How well do first-principles methods describe Ta5Ge3 (I4/mcm)?

Lattice constant a: calculated: DFT-r2SCAN 6.63 Å; HSE06+D3 6.535 Å; revPBE 6.69 Å; rev-vdW-DF2 6.635 Å; DFT-PBEsol 6.601 Å; DFT-HSE06 6.617 Å; DFT (LDA) 6.553 Å; AM05 6.589 Å; vdW-DF2 6.799 Å; DFT-PBE 6.666 Å; PBE0 6.617 Å; RPBE 6.7 Å; B3LYP 6.688 Å; r²SCANh 6.614 Å | expt.: 6.599 Å (α)
Band gap: calculated: PW91 0.00 eV; AM05 0.00 eV; revPBE 0.00 eV; DFT-PBE 0.00 eV; MS2 0.00 eV; DFT-PBEsol 0.00 eV; DFT-r2SCAN 0.00 eV; r²SCAN+rVV10 0.00 eV; rSCAN 0.00 eV | expt.: 0 eV (α, metallic, no gap)
Lattice constant c: calculated: AM05 11.95 Å; DFT-PBEsol 11.96 Å; PBE+D3 11.97 Å; PBE0 12.02 Å; DFT (LDA) 11.87 Å; HSEsol 11.94 Å; optB86b-vdW 12.01 Å; HSE06+D3 11.85 Å; SCAN 11.88 Å; r²SCAN+rVV10 11.99 Å; DFT-HSE06 11.86 Å; DFT-r2SCAN 12.03 Å; DFT-PBE 12.1 Å; RPBE 12.17 Å | expt.: 12.01 Å (α, tetragonal)
Resistivity at 300 K: calculated: DFT-r2SCAN 32.39 μΩ cm; the Boltzmann equation for a metal (on r²SCAN's electron-phonon coupling, with PBEsol's spin-orbit correction) 41.74 μΩ cm | expt.: 159.9 μΩ cm (α, 298 K)